{"compound": "Ca2Zr3O8", "space_group": "C2/m", "system": "(100) surface, 15.7 Å film", "method": "r2SCAN meta-GGA", "ionization potential (IP) [eV]": 4.55}
{"compound": "Y3RhPd2Sn3", "space_group": "P-62m", "system": "(10-10) surface, 19.5 Å film", "method": "HSE06 hybrid DFT", "computed VBM–CBM gap [eV]": 0.00}
{"compound": "HfZr2Cr2N5", "space_group": "C2/m", "method": "DFT (PBEsol)", "a [angstrom]": 9.737, "b [angstrom]": 4.449, "c-axis length [angstrom]": 6.856}
{"compound": "YSc4In3N8", "space_group": "Cm", "system": "C on the N site (site 7 of 8), 1 in 16", "method": "r2SCAN meta-GGA", "a [angstrom]": 10.33, "b [angstrom]": 4.635, "c-axis length [angstrom]": 9.216, "average nearest-neighbor distance at the 6-coordinate dopant site [angstrom]": 2.310, "ΔV_atom/V_atom [%]": 0.752}
{"compound": "YGaAl6N8", "space_group": "P-42m", "system": "Ba substituting for Y, 1 in 4", "method": "DFT (PBEsol)", "total spin moment ms of the cell [μ_B]": 1, "max. atomic spin moment ms [μ_B]": 0.142}
{"compound": "BaPtP2", "space_group": "P2/m", "system": "neutral antisite Pt on the P sublattice, 32-atom cell", "method": "r2SCAN meta-GGA", "average outward displacement of the defect's nearest neighbors [angstrom]": 0.176, "maximum displacement of a host atom from its unrelaxed position [angstrom]": 0.220}
{"compound": "Hf3C2O", "space_group": "C2/m", "system": "(100) surface, 9.7 Å film", "method": "v2-sregTM", "E_vac − EF [eV]": 3.08}
{"compound": "macedonite (lead titanium oxide)", "system": "Se on the Ti site, 1 in 8", "method": "r2SCAN meta-GGA", "energy of substitution [eV]": 8.51}
{"compound": "nickel monotelluride", "space_group": "R3m", "system": "(11-20) surface, 15.5 Å film", "method": "r2SCAN+rVV10+SOC", "E_vac − EF [eV]": 4.74}
{"compound": "YScPt4Al2", "space_group": "P-6m2", "system": "Ge on the Al site, 1 in 8", "method": "HSE06 hybrid DFT", "energy of substitution [eV]": 0.77}
{"compound": "WMoSi2C4", "space_group": "P3m1", "system": "(11-20) surface, 7.7 Å film", "method": "optB88-vdW", "remark": "doubtful: it includes the strain energy of another functional's geometry", "surface formation energy [J m-2]": 2.36}
{"compound": "RbAuHgS2", "space_group": "P-1", "system": "As on the S site, 1 in 12", "method": "HSE06 hybrid DFT", "remark": "doubtful", "total spin moment ms of the cell [μ_B]": 1}
{"compound": "BaMgGa3", "system": "(100)-oriented film, about 14 Å thick", "method": "HISS", "E_vac − EF [eV]": 3.48}
{"compound": "MgCdSn4O6", "space_group": "Cm", "system": "neutral Sn vacancy (site 4 of 4), 36-atom cell, from the pure elements", "method": "SevenNet-0 (machine-learned potential)", "remark": "doubtful: it includes the strain energy of another functional's geometry", "defect formation enthalpy ΔHf [eV]": 1.88}
{"compound": "Nb2RuAl3", "system": "(10-10)-oriented film, about 13 Å thick (on the ordered crystal's own axes), with Si for the outermost Al", "method": "HSE06 hybrid DFT", "E_vac − EF [eV]": 4.05}
{"compound": "Rh2Co3Ni", "space_group": "C2/m", "method": "SevenNet-l3i5 (machine-learned potential)", "bulk modulus B0 [GPa]": 223}